First-principles data

According to HSE06 ΔSCF on r²SCAN+rVV10 geometries, a C atom (bonded to 3 H and N; one of 4 alike) of intact adsorbed Hf(NEtMe)4 on bare monoclinic ZrO2(-111) (coverage 0.75 per nm²) (remark: its lab check passed, but had no case like this) has a core-level C 1s binding energy (from the vacuum level of the adsorbate-free surface, calibrated to one measured line) of 290.00 eV.
At the PBEsol ΔSCF on r²SCAN+rVV10 geometries level, a C atom (bonded to 3 H and C; one of 4 alike) of gaseous bis(diethylamino)silane (SiH2(NEt2)2) (isolated molecule) shows a core-level C 1s binding energy (from the vacuum level, calibrated to one measured line) of 290.22 eV and a core-level C 1s binding-energy shift (relative to C bonded to 4 H in gaseous CH4) of -0.62 eV.
According to PBEsol ΔSCF on r²SCAN+rVV10 geometries, a C atom (bonded to 3 H and N; one of 3 alike) of intact adsorbed NMe3 on adsorbate-free (111) surface of CoSi2 with Si/Co/Si as its top three atomic layers (coverage 0.91 per nm²) (remark: its lab check passed, but had no case like this) has a core-level C 1s binding energy (from the Fermi level, calibrated to one measured line) of 285.78 eV.
At the r²SCAN ΔSCF on r²SCAN+rVV10 geometries level, a C atom (in C8H11O2Si; bonded to H and 2 C; one of 5 alike) of the adsorbed product of the step O-H* + SiPh(OMe)3 → O-SiPh(OMe)2* + MeOH on hydroxylated α-Al2O3(0001) (15.3 bridging OH/nm²) (coverage 0.73 per nm²) (remark: its lab check passed, but had no case like this; the product may have lower forms) shows a core-level C 1s binding energy (from the vacuum level of the adsorbate-free surface, calibrated to one measured line) of 289.34 eV.
At the HSE06 ΔSCF on r²SCAN+rVV10 geometries level, a C atom (in a molecule with no bond to the surface; bonded to 3 C and Hf; one of 2 alike) of intact adsorbed Hf(MeCp)2Me(OMe) on amorphous SiO2 with 4.1 OH per nm² (coverage 0.69 per nm²) (remark: its lab check passed, but had no case like this; one small patch, and a learned potential made the glass; the surface is metastable, as it has a lower form) shows a core-level C 1s binding energy (from the vacuum level of the adsorbate-free surface, calibrated to one measured line) of 290.31 eV.
At the PBEsol ΔSCF on r²SCAN+rVV10 geometries level, a C atom (in C3H5O; bonded to 3 H and C) of reacted EtCOOH (split into C3H5O (on Ir and O) and OH (on Ir)) on Ir(111), with a quarter layer of O in fcc hollows (2×2) (coverage 0.98 per nm²) (remark: its lab check passed, but had no case like this; other products may be lower; the hole is probably overscreened in this small cell) shows a core-level C 1s binding energy (from the Fermi level, calibrated to one measured line) of 284.40 eV.
At the RPBE ΔSCF on r²SCAN+rVV10 geometries level, a C atom (bonded to 3 H and N; one of 4 alike) of intact adsorbed SiMe2(NMe2)2 on bare W(110) surface (coverage 0.88 per nm²) (remark: its lab check passed, but had no case like this; at best metastable, as a reacted form is lower) shows a core-level C 1s binding energy (from the Fermi level, calibrated to one measured line) of 285.89 eV.
According to RPBE ΔSCF on r²SCAN+rVV10 geometries, a C atom (bonded to O and 2 Co; one of 8 alike) of gaseous dicobalt octacarbonyl (Co2(CO)8) (isolated molecule) has a core-level C 1s binding energy (from the vacuum level, calibrated to one measured line) of 293.03 eV and a core-level C 1s binding-energy shift (relative to C bonded to 4 H in gaseous CH4) of 2.19 eV.